We ran HSE06 on a film with its surfaces parallel to the (100) planes of Mg3Si2 (thickness ≈ 8 Å, Li substituted for the outermost Mg) and found that its DOS near EF (about ±0.2 eV) is 0.257 states/eV per atom.
When the (001) face of La2HfZrPt2 in Ibam, #72 (film thickness 9.3 Å) is calculated with v2-sregTM, the DOS near EF (about ±0.2 eV) is 1.119 states/eV per atom.
When CeCu2Si2 in I4/mmm, #139 is calculated with PBEsol, the DOS near EF (about ±0.2 eV) is 1.423 states/eV per atom.
When Ta3W2Mo in P2/m, #10 is calculated with r2SCAN, the DOS near EF (about ±0.2 eV) is 0.711 states/eV per atom.
When Fe3Al5 in P4/mmm, #123 is calculated with PBEsol, the DOS near EF (about ±0.2 eV) is 0.653 states/eV per atom, the GH is 108.2 GPa, the aggregate Young's modulus Y (VRH) is 265.5 GPa, the elastic stiffness constant C11 is 288.4 GPa, the elastic stiffness constant C12 is 113.5 GPa and the elastic stiffness constant C13 is 112.3 GPa.
We ran HSE06 on the (10-10) face of Ca2HfIr3 in P6_3/mmc, #194 (film thickness 4.9 Å) and found that its DOS near EF (about ±0.2 eV) is 0.577 states/eV per atom.
When the (100) face of CaIrCoSi2 in I-4m2, #119 (film thickness 5.9 Å) is calculated with HSEsol, the DOS near EF (about ±0.2 eV) is 0.502 states/eV per atom.
When the (110) face of Ca5Mg in P4/mmm, #123 (film thickness 11.1 Å) is calculated with r2SCAN (remark: doubtful), the DOS near EF (about ±0.2 eV) is 1.025 states/eV per atom.
We ran PBEsol on the (10-11) face of CaMg3 in P6_3/mmc, #194 (film thickness 7.9 Å) and found that its DOS near EF (about ±0.2 eV) is 0.760 states/eV per atom.
We ran optPBE-vdW on the (111) face of L12 TaRh3 in Pm-3m, #221 (film thickness 8.9 Å) and found that its DOS near EF (about ±0.2 eV) is 1.039 states/eV per atom.
When IrCo5 in Cm, #8 is calculated with PBEsol, the DOS near EF (about ±0.2 eV) is 1.019 states/eV per atom, the spin polarization near EF is -27.11 %, the GH is 129.4 GPa, the aggregate Young's modulus Y (VRH) is 331.9 GPa, the highest spin magnetic moment among all atomic sites is 1.768 μB and the ν (Hill average) is 0.282.
We ran PBEsol on the (101) surface of Pt2Pd3Cu in P4/mmm (10.7 Å film) and found that its DOS near EF (about ±0.2 eV) is 1.562 states/eV per atom.
We ran PBEsol on MnPt2Cu6 in C2/m (remark: not the ground state) and found that its DOS near EF (about ±0.2 eV) is 0.376 states/eV per atom, its spin polarization near EF is -4.75 %, its GH is 62.80 GPa, its aggregate Young's modulus Y (VRH) is 169.3 GPa, its highest spin magnetic moment among all atomic sites is 3.471 μB and its ν (Hill average) is 0.347.
We ran PBEsol on the (11-20) face of PdNiSn2 in P-3m1, #164 (film thickness 8.0 Å) and found that its DOS near EF (about ±0.2 eV) is 0.632 states/eV per atom.
When an isolated sheet of PdV2S2Se4 in C2/m, #12 (number of layers: 1) is calculated with r2SCAN+rVV10, the DOS near EF (about ±0.2 eV) is 0.232 states/eV per atom.
When the (100) face of Co2ZrGe2 in I4/mmm, #139 (film thickness 7.5 Å) is calculated with r2SCAN+rVV10, the DOS near EF (about ±0.2 eV) is 0.995 states/eV per atom.
We ran AM05 on a (110) film of SrCa2Al (about 8 Å thick (on the ordered crystal's own axes), with Y for the outermost Ca) and found that its DOS near EF (about ±0.2 eV) is 1.178 states/eV per atom.
We ran r2SCAN+SOC on Sc5Ru4Au in P4/mmm, #123 and found that its DOS near EF (about ±0.2 eV) is 0.526 states/eV per atom.
When the (001) face of Ba2NbO4 in I4/mmm, #139 (film thickness 13.2 Å) is calculated with optPBE-vdW, the DOS near EF (about ±0.2 eV) is 0.452 states/eV per atom.
We ran HSE06 on the (010) face of Nb3WMo6 in P2_1/m, #11 (film thickness 9.0 Å) and found that its DOS near EF (about ±0.2 eV) is 0.584 states/eV per atom.
When the (10-10) surface of ZrTaAlC in P63mc (13.7 Å film) is calculated with PBEsol, the DOS near EF (about ±0.2 eV) is 0.556 states/eV per atom.
We ran r2SCAN on the (110) surface of V2CrCo in P4/mmm (8.1 Å film) (remark: doubtful) and found that its DOS near EF (about ±0.2 eV) is 0.985 states/eV per atom, its spin polarization near EF is 2.16 % and its highest spin magnetic moment among all atomic sites is 2.560 μB.
We ran MGGAC on a film with its surfaces parallel to the (10-10) planes of nickel monogermanide (NiGe) (around 10 Å in thickness) and found that its DOS near EF (about ±0.2 eV) is 0.592 states/eV per atom.
When a sheet of NbF4 in I4/mmm (2 layers) is calculated with LDA (remark: doubtful: the average over energy may be far from the value at the Fermi level itself, and can even change the other way), the DOS near EF (about ±0.2 eV) is 0.673 states/eV per atom.
When MoPd5 in Cmmm, #65 is calculated with optB86b-vdW, the DOS near EF (about ±0.2 eV) is 0.891 states/eV per atom.
We ran PBEsol on the (100) surface of Y5SiSe4 in I4/m (13.6 Å film) (remark: doubtful) and found that its DOS near EF (about ±0.2 eV) is 0.484 states/eV per atom.
When CaMnAsH in P4/nmm, #129 is calculated with HSE06, the DOS near EF (about ±0.2 eV) is 0.251 states/eV per atom, the spin polarization near EF is 15.79 % and the highest spin magnetic moment among all atomic sites is 3.707 μB.
We ran vdW-DF-cx on Rh5Pt in P4/mmm, #123 and found that its DOS near EF (about ±0.2 eV) is 1.435 states/eV per atom.
We ran HISS+SOC on a film with its surfaces parallel to the (100) planes of Ta2WMo6 (~12 Å thick, indexed on the ordered crystal's axes, outermost Mo replaced by Co) and found that its DOS near EF (about ±0.2 eV) is 0.373 states/eV per atom.
We ran PBEsol on the (100) face of Sc5Al3 in I4/mmm, #139 (film thickness 10.9 Å) and found that its DOS near EF (about ±0.2 eV) is 1.288 states/eV per atom.
We ran rVV10 on the (0001) face of palladium (Pd) in R-3m, #166 (film thickness 13.6 Å) and found that its DOS near EF (about ±0.2 eV) is 2.310 states/eV per atom.
When BaPtAl2 in Cmcm, #63 is calculated with r2SCAN, the DOS near EF (about ±0.2 eV) is 0.520 states/eV per atom.